DFT results

We ran DFT-PBEsol on the (110) surface of AgCuSn [F-43m] (6.4 Å film) and found that its surface energy is 0.9 J m⁻².
When the tetragonal Cd<sub>2</sub>OTe (110) surface [I-42d] (film 8.2 angstroms in thickness) is calculated with DFT (LDA) (remark: doubtful: it includes the strain energy of another functional's geometry), the surface energy is 0.5 J m⁻².
When the (101) surface of Hf4CuGa [P4/mcc] (6.1 Å film) is calculated with hybrid DFT (HSE06) (remark: doubtful: it includes the strain energy of another functional's geometry), the surface energy is 1.9 J m⁻².
We ran mBEEF on the (010) surface of AgTl2CrCl6 [C2/m] (13.8 Å film) (remark: doubtful: it includes the strain energy of another functional's geometry) and found that its surface energy is 0.2 J m⁻².
When the tetragonal BaZnBiSb (100) surface [I4/mmm] (film 4.5 angstroms in thickness) is calculated with DFT (r2SCAN), the surface energy is 0.4 J m⁻².
We ran DFT-PBEsol on the trigonal CrWCN (11-20) surface [P3m1] (film 4.2 angstroms in thickness) and found that its surface energy is 3.4 J m⁻².
We ran r²SCAN+rVV10 on the (10-10) surface of Y3NiIn2Ga3 [P-62m] (18.4 Å film) and found that its surface energy is 1.2 J m⁻².
When the (110) surface of NbWMo [C2/m] (7.8 Å film) is calculated with hybrid DFT (HSE06) (remark: doubtful: it includes the strain energy of another functional's geometry), the surface energy is 3.5 J m⁻².
When the tetragonal Fe<sub>2</sub>Pt<sub>3</sub>Ni (110) surface [P4/mmm] (film 3.8 angstroms in thickness) is calculated with DFT (r2SCAN), the surface energy is 2.2 J m⁻².
When the (10-10) surface of SrScPt2Ga2 [P-3m1] (11.4 Å film) is calculated with N12 (remark: doubtful: it includes the strain energy of another functional's geometry), the surface energy is 1.4 J m⁻².
We ran WC on the tetragonal Mg<sub>2</sub>Sn<sub>5</sub> (100) surface [P4/mbm] (film 15.6 angstroms in thickness) (remark: doubtful: it includes the strain energy of another functional's geometry) and found that its surface energy is 0.6 J m⁻².
When the (010) surface of Ca2PF [Pmmn] (6.4 Å film) is calculated with DFT-PBEsol, the surface energy is 0.9 J m⁻².
We ran PET-MAD-S 1.6 (machine-learned potential) on the (001) surface of BaZnSn2 [Cmcm] (4.7 Å film) and found that its surface energy is 0.6 J m⁻².
When the trigonal dihafnium nitride (10-10) surface [P-3m1] (film 8.3 angstroms in thickness) is calculated with DFT (r2SCAN), the surface energy is 2.8 J m⁻².
When the orthorhombic HfMoGe (100) surface [Pnma] (film 13.9 angstroms in thickness) is calculated with hybrid DFT (HSE06) (remark: doubtful: it includes the strain energy of another functional's geometry), the surface energy is 2.9 J m⁻².
When the (010) surface of Nb3As2P [Imm2] (15.2 Å film) is calculated with DFT (r2SCAN), the surface energy is 2.6 J m⁻².